First-principles data

According to r²SCAN, Ti2SnO6 [Pbcn] has a shear modulus G of 96 GPa and a Young's modulus of 252 GPa.
At the HSE level, BiSb$_{3}$O$_{6}$ [P2$_{1}$] shows a theoretical E$_{g}$ of 2.91 eV.
At the r²SCAN+rVV10 level, CaBeSi [P63/mmc] shows a magnetization M of 0.00 μ_B/atom.
At the r²SCAN level, Nb$_{3}$Re$_{2}$N$_{4}$ [P6$_{3}$/mmc] shows a bulk elastic modulus of 359 GPa.
According to r²SCAN, MgGaF$_{3}$ [R3m] has an electronic dielectric permittivity ε$_{el}$ (r2SCAN meta-GGA) of 3.11.
According to r²SCAN+rVV10, a (213)-oriented surface of ZnInN$_{2}$ [I-42d] has an E$_{surf}$ of 0.85 J/m2.
According to Boltzmann equation in r²SCAN, ZnInON [Pca2$_{1}$] has a ratio of coherence conductivity κ$_{c}$ to total lattice thermal conductivity κ$_{L}$ at 300 K (BTE with the r2SCAN functional) of 1.07 %, a ratio of maximum to minimum directional lattice thermal conductivity at 300 K from the Boltzmann transport equation with the r2SCAN functional of 1.20, a lattice thermal conductivity along the least conductive direction at 300 K (BTE, r2SCAN) of 22.83 W/(m·K), an average phonon broadening relative to mode frequency at 300 K from the BTE with the r2SCAN functional of 0.80 % and an orientation-averaged phonon thermal conductivity at 300 K from r²SCAN Boltzmann transport calculations of 24.99 W/(m·K).
According to Boltzmann equation in r²SCAN, Pd$_{3}$SnO$_{8}$ [C2/m] (temperature: 300) has an orientation-averaged phonon thermal conductivity at 300 K from r²SCAN Boltzmann transport calculations of 35.14 W/(m·K), a r2SCAN phonon thermal conductivity κ$_{ph}$ in the direction of poorest heat conduction at 300 K of 4.14 W/(m·K), a r2SCAN anisotropy ratio (max/min) of the lattice thermal conductivity κ$_{L}$ at 300 K of 18.7, a r2SCAN average phonon linewidth-to-frequency ratio at 300 K of 0.5 % and a ratio of coherence conductivity κ$_{c}$ to total lattice thermal conductivity κ$_{L}$ at 300 K (BTE with the r2SCAN functional) of 0.80 %.
According to HSEsol, ZnAl3As3S [Pmn21] has a volume per atom of 21.7 Å³ per atom.
At the Boltzmann equation in r²SCAN+rVV10 level, Cd$_{6}$InSb$_{4}$I$_{3}$ [R3] (temperature: 300, grain: 50) shows an orientation-averaged phonon thermal conductivity at 300 K from r²SCAN Boltzmann transport calculations of 0.63 W/(m·K), a lattice thermal conductivity along the least conductive direction at 300 K (BTE, r2SCAN) of 0.60 W/(m·K), a ratio of maximum to minimum directional lattice thermal conductivity at 300 K from the Boltzmann transport equation with the r2SCAN functional of 1.07, an average phonon broadening relative to mode frequency at 300 K from the BTE with the r2SCAN functional of 6.08 %, a ratio of coherence conductivity κ$_{c}$ to total lattice thermal conductivity κ$_{L}$ at 300 K (BTE with the r2SCAN functional) of 23.48 % and an isotropically averaged lattice contribution to the thermal conductivity at 300 K for a crystallite size of 50 nm (Boltzmann equation, r2SCAN functional) of 0.410 W/(m·K).
At the r²SCAN+rVV10, from the Fermi surface level, TiNbS$_{4}$ [P2/m] shows a mean plasma energy ħω_p of 3.41 eV.
According to GGA-PBEsol, CaCuZn$_{4}$ [P-6m2] has a D$_{calc}$ of 6.23 g/cm3, an energy relative to the most stable decomposition products of 1 meV atom⁻¹ and a DOS(E$_{F}$) of 0.50 per eV per atom.
At the r²SCAN level, LiCa$_{2}$Si [Fm-3m] shows a magnetization M of 0.00 μ_B/atom.
At the Boltzmann equation in r²SCAN+U level, Zn$_{2}$NiSeO$_{6}$ [C2/c] shows a relative contribution of phonon coherences to the lattice thermal conductivity at 300 K (BTE, r2SCAN+U) of 3.00 % and a r2SCAN+U average phonon linewidth-to-frequency ratio at 300 K of 1.6 %.
According to linear response in r²SCAN, ScZrNb3C3N2 [R3m] (spin-orbit: if heavy) has an electron-phonon coupling parameter λ$_{el}$-ph of 1.02.
According to r²SCAN+rVV10, Cs$_{2}$NaPd$_{3}$IrTe$_{6}$ [R-3m] has a magnetization M of 0.00 μ_B/atom.
At the r²SCAN level, B3 MgSe (temperature: 300) shows a c-axis κ$_{lat}$ at 300 K from first-principles Boltzmann transport (r²SCAN) of 26.83 W/(m·K) and an increase in κ$_{L}$ from natural abundance to isotopically pure at 300 K in r2SCAN of 11.0 %.
According to HSE, LiAlSi$_{7}$As$_{2}$ [P3m1] has a theoretical minimum direct band gap of 0.50 eV.
At the r²SCAN, for the best-conducting or the mean polarisation level, Sc2SbBr2 [P-3m1] shows a threshold energy for interband transitions to give ε″ = 1 (most conductive or averaged polarisation) of 0.79 eV.
At the r²SCAN+U level, LuVO3 [Pnma] shows a wavenumber of the lowest optical phonon at the Γ point of 83 1/cm.
According to r²SCAN, ZnBe3Te4 [I-43m] has a D$_{calc}$ of 5.21 g/cm3, an energy relative to the most stable decomposition products of 12 meV atom⁻¹ and an energy of cohesion of 3.22 eV atom⁻¹.
At the r²SCAN+U level, Nb$_{2}$VO$_{4}$ [Pnnm] shows an enthalpy of formation of -2.54 eV atom⁻¹.
According to r²SCAN, K3Na3Sc2In4O12 [C2/m] has a bulk elastic modulus of 105 GPa.
At the r²SCAN level, Ge3Si [P3m1] shows a magnetization M of 0.00 μ_B/atom.
According to Meep, on r²SCAN with the gap of HSE06, Al3Te5 [P21] (gap: HSE06, wavelength: 248, period: 100, width: 30, height: 150) has an extinction ratio of the wire grid at 248 nm of 42.0 dB and a TM transmittance of the wire-grid polarizer at 248 nm of 40 %.
At the AMSET without the carriers' screening of phonons (r²SCAN's bands fitted to HSE06's, with spin-orbit coupling) level, BaTe$_{3}$ [P-42$_{1}$m] (temperature: 600, bands: hse06, carriers: holes, doping: 19) shows an AMSET hole drift mobility at T = 600 K of 4 cm2/V·s, an AMSET hole mobility along the second-best axis at 600 K of 4 cm2/V·s, a fraction of hole scattering due to polar phonons in the pure crystal at 600 K of 92 %, a polar optical phonon scattering rate of holes in the pure crystal at 600 K of 275.9 per ps, an AMSET-calculated mobility at 600 K for a hole concentration of 10¹⁹ cm⁻³ of 4 cm2/V·s and a hole conductivity σ$_{p}$ from AMSET (10¹⁹ holes/cm³, 600 K) of 6 S/cm.
At the r²SCAN level, a (20-1)-oriented surface of Cu$_{2}$HfSe$_{3}$ [C2/m] shows an E$_{surf}$ of 0.22 J/m2.
According to Boltzmann equation in r²SCAN, CaPt3O6 [Immm] has a ratio of coherence conductivity κ$_{c}$ to total lattice thermal conductivity κ$_{L}$ at 300 K (BTE with the r2SCAN functional) of 3.00 %, a ratio of maximum to minimum directional lattice thermal conductivity at 300 K from the Boltzmann transport equation with the r2SCAN functional of 1.31, a lattice thermal conductivity along the least conductive direction at 300 K (BTE, r2SCAN) of 9.51 W/(m·K), an average phonon broadening relative to mode frequency at 300 K from the BTE with the r2SCAN functional of 2.00 % and an orientation-averaged phonon thermal conductivity at 300 K from r²SCAN Boltzmann transport calculations of 11.01 W/(m·K).
According to Boltzmann equation in the hybrid HSE06, RuIr2ZnGa2Ge2 [Pnna] (remark: k-mesh untested) has a ratio of maximum to minimum directional lattice thermal conductivity at 300 K from the Boltzmann transport equation with HSE06 of 1.37, a κ$_{L}$ along the lowest-κ direction at 300 K (HSE06, BTE) of 1.69 W/(m·K) and a directionally averaged HSE06 κ$_{L}$ at 300 K of 2.07 W/(m·K).
At the HSE level, Ba$_{3}$LaLu$_{2}$ScO$_{9}$ [I4mm] shows a lattice thermal conductivity κ$_{a}$ at 300 K (Boltzmann transport, HSE06 hybrid functional) of 2.48 W/(m·K), a BTE-calculated LTC along the b axis at 300 K using HSE06 of 2.48 W/(m·K), a lattice thermal conductivity along the c axis at 300 K (BTE, HSE06) of 1.21 W/(m·K), a phonon mean free path at which the normalized cumulative κ$_{L}$ reaches 0.5 (BTE with HSE06, T = 300 K) of 7.5 nm, a mean lattice contribution to the thermal conductivity at 300 K with all elements monoisotopic (Boltzmann equation, HSE06) of 2.06 W/(m·K) and a relative weight of the four-phonon channel in the scattering of phonons that carry heat, from HSE06-based Boltzmann transport at 300 K of 22.2 %.
At the vdW-DF-cx level, Li3BeC2 [Cm] shows an enthalpy of formation of -0.02 eV atom⁻¹.
According to r²SCAN, BPO$_{3}$ [R3] has a shear modulus G of 81 GPa and a Young's modulus of 187 GPa.